First-principles data

Hf2ZrNi4Ge2Si2 (Imm2, No. 44) was studied in r2SCAN+rVV10, where its heat of formation equals -0.8 eV per atom. Within PET-MAD-S 1.6+D3(BJ) (machine-learned potential), AlInGa4SeS5 (Cm, No. 8) is found to have a heat of formation of -0.8 eV per atom. Within r²SCAN, Ni2PdAu3Zn6 (I4mm, No. 107) is found to have a heat of formation of -0.3 eV per atom. Within HSE06, LaNbO4 (P2/c, No. 13) is found to have a heat of formation of -3.3 eV per atom. Within MACE-MPA-0 (machine-learned potential), Cs4Ag2PAs (Amm2, No. 38) is found to have a heat of formation of -0.3 eV per atom. SnCd3Se4 (I-42m) was studied in HSE06, where its heat of formation equals -0.6 eV per atom. Na4UO5 (I4/m, No. 87) was studied in r²SCAN, where its heat of formation equals -2.5 eV per atom. Experiment gives it a formation enthalpy of -2457 kJ/mol (298.15 K, solution calorimetry). Sr2CdSb2 (Cmc2_1, No. 36) was studied in PBEsol, where its heat of formation equals -0.9 eV per atom. Within MS2, Cs2NbSeCl5 (I4mm, No. 107) (remark: doubtful: it includes the strain energy of another functional's geometry) is found to have a heat of formation of -1.6 eV per atom. Ti8Nb (I4/mmm) was studied in PET-OMAD-S (machine-learned potential) (remark: doubtful: it relaxed to a cell whose proportions differ from the given one's by over 8%), where its heat of formation equals 0.1 eV per atom. Within r2SCAN+rVV10, Ru6Ta5MoNi4 (Fmm2) (remark: doubtful: it includes the strain energy of another functional's geometry) is found to have a heat of formation of 0.0 eV per atom. Within r²SCAN, a 2D sheet of MnTe2S6 (C2/m, No. 12) (1 layer) (remark: doubtful: it includes the strain energy of another functional's geometry) is found to have a heat of formation of -0.2 eV per atom. Pt7Cu5 (P4mm, No. 99) was studied in LAK (remark: doubtful: it includes the strain energy of another functional's geometry), where its heat of formation equals -0.1 eV per atom. Ru7Ir3 (P-6m2, No. 187) was studied in PBEsol, where its heat of formation equals 0.0 eV per atom. Within PBEsol, YPd2Ga (Pnma) is found to have a heat of formation of -0.9 eV per atom. Within PET-MAD-S 1.6 (machine-learned potential), Sc5Bi4Te (I4/m) is found to have a heat of formation of -1.0 eV per atom.